{"compound": "α-arsenic telluride", "space_group": "C2/m", "system": "As-site Nb (Nb_As), Wyckoff 4i, first shell of 6 Te, mean neighbour distance 2.87 Å, at the chemical-potential limit most favourable to the defect (Nb: -1.89 eV, As: -0.01 eV, zero = pure element)", "method": "r2SCAN+rVV10 with HSE06 band edges", "remark": "the defect may not keep this charge in a larger cell; not checked against measurements", "E_form at the VBM (q = -3) [eV]": 3.51, "E_form at the VBM (q = -4) [eV]": 4.45}
{"compound": "a-In–Ga–Zn–O with cation ratio In:Ga:Zn = 1:4:1", "system": "O atom (bonded to 1 In, 2 Ga and 1 Zn; 3.84 Å from the defect) at an O vacancy with one H 2.5 Å away (charge +1; as H on metal; the missing O was bonded to 3 Ga; the metals nearest to the vacant site are Ga at 1.8 Å, Ga at 2.2 Å, Ga at 2.3 Å, Zn at 2.8 Å and Ga at 3.1 Å)", "method": "HSE06 on r2SCAN geometries", "remark": "such values missed their lab check; a learned potential made the glass", "C_Q (e²qQ/h) of ¹⁷O [MHz]": -2.49}
{"compound": "hydrogen loss from adsorbed SiHCl3 (SiHCl3* → SiCl3* + H*) on the Si-terminated C54-TiSi2(111) slab carrying 4.4 preadsorbed CH3CH(CH3)O/nm²", "system": "supercell area of 1.36 nm²", "method": "r2SCAN+rVV10//rev-vdW-DF2", "remark": "the same calculation in rev-vdW-DF2 missed its lab check on clean surfaces' barriers; the surface itself rearranges; the layer rearranges into a lower form than its reference; the layer has a lower arrangement that the search missed; the barrier may be too high, as the path starts above the reactants' lowest state; counts from the reactant's rearranged layer; the top may be too high, as its layer is in a higher form than the reactant's; the search may have missed a lower arrangement of the layer; the barrier may be too low, as DFT didn't follow the whole path", "intrinsic activation energy of the surface step, from the adsorbed reactant [eV]": 1.79}
{"compound": "beta-Ga2O3", "space_group": "C2/m", "system": "Be on Ga's site next to Zr on Ga's site, charge +1, spin 1/2, on the Ga site with 4 O at a mean 1.84 Å and the Ga site with 6 O at a mean 2.00 Å, about C1 symmetry, nucleus: Ga with 4 O at 1.83 to 1.88 Å, 3.35 Å from the atom with the most spin", "method": "HSE06", "remark": "the isotropic part lacks core polarization", "principal value of A(⁶⁹Ga) closest to zero [MHz]": -2.43, "⁶⁹Ga principal hyperfine coupling constant (second largest in magnitude) [MHz]": -3.57, "largest-magnitude principal value of the ⁶⁹Ga hyperfine tensor [MHz]": -3.77}